Calculated properties

formula & symmetry & theory & ΔH$_f$ [eV per atom] \\
\hline
Ca5Sb2As2 & Cmce & r2SCAN+rVV10 & -1.28 \\
BiAc$_2$K$_3$O$_6$ & C2/m & r2SCAN & -2.33 \\
RbLuMgTe3 & P21/m & r2SCAN+rVV10 & -1.36 \\
W (tungsten) & Pm$\bar{3}$n & r2SCAN & 0.11 \\
LiHoZrS4 & Imma & r2SCAN & -1.99 \\
C$_{12}$H$_{10}$Cl$_2$N$_2$S$_2$ & P2$_1$/c & r2SCAN+rVV10 & 0.04 \\
InCs$_3$Br$_6$ & P4$_2$/m & r2SCAN+rVV10 & -1.70 \\
Ru$_5$V$_3$ & Pbam & r2SCAN & -0.29 \\
Li5Ni5Co2O12 & C2 & r2SCAN+U & -1.49 \\
TaSc$_2$C$_2$ & C2/c & r2SCAN & -0.72 \\
SnIn$_2$Mg$_5$ & Immm & r2SCAN & -0.12 \\
Sr$_3$TeSe$_2$ & Immm & r2SCAN+rVV10 & -2.25 \\
Ra2CeReO6 & Fm-3m & r2SCAN+U & -2.91 \\
Al$_2$GaLa & Amm2 & r2SCAN & -0.55 \\
Co$_6$Fe & C2/m & r2SCAN & -0.06 \\
Na3NpO4(OH)2·6H2O & C2/c & r2SCAN+rVV10 & -1.48 \\
V$_2$K$_4$S$_7$ & C2/m & r2SCAN+rVV10 & -1.23 \\
Ni6Rh5Pt & Immm & r2SCAN & 0.01 \\
TiAgS$_2$ & P6$_3$/mmc & r2SCAN & -1.06 \\
Ca3La2Y2 & Cmmm & r2SCAN & 0.06 \\
ordered Na$_3$Sb$_{0.5}$P$_{0.5}$ & P$\bar{6}$m2 & r2SCAN+rVV10 & -0.49 \\
GaRhFeTi & F$\bar{4}$3m & r2SCAN & -0.60 \\
Ba2Au12Al7 & P-6 & r2SCAN & -0.50 \\
NiCu5 & Cm & r2SCAN & 0.03 \\